DFT results

MnCa5P4 [Cm, no. 8] by HSE06 -> calculated band gap 2.01 eV
Cr2Rb5S6 [C2/c, no. 15] by r2SCAN+rVV10 -> calculated band gap 0.17 eV
Co4B2S6O25 [P-1, no. 2] by HSE06 -> calculated band gap 4.81 eV
NiMgSi2 [P21/m, no. 11] by r²SCAN -> calculated band gap 0.00 eV
Cu4YCa [Immm, no. 71] by r²SCAN -> calculated band gap 0.00 eV
Ti4ScBa5O15 [Cm, no. 8] by HSE06 -> calculated band gap 0.00 eV
In2ScYO6 [R3, no. 146] by HSE06 -> calculated band gap 4.32 eV
In3Li13 [Fd-3m, no. 227] by r²SCAN -> calculated band gap 0.00 eV
V3MnZn2O8 [C2/m, no. 12] by HSE06 -> calculated band gap 1.98 eV
AgKBr3 [R-3c, no. 167] by HSE06 -> calculated band gap 0.00 eV
Cs4HSeCl [I4mm] by HSE06 -> calculated band gap 2.89 eV
Bi4Ni3Zr3 [I-43d, no. 220] by r²SCAN -> calculated band gap 0.57 eV
AgLaCaF6 [P3, no. 143] by HSE06 -> calculated band gap 5.51 eV
LiI·2H2O [P-1] by HSE06 -> calculated band gap 4.99 eV
PaLiNaCl6 [P-31c, no. 163] by HSE06 -> calculated band gap 3.43 eV
NaBO4H4 [P21/c, no. 14] by HSE06 -> calculated band gap 7.15 eV